Simulation summary

DFT-r2SCAN run on ZrTb2S5 (space group Pnma) finished: E(VB) − E(VB−1) = 0.14 eV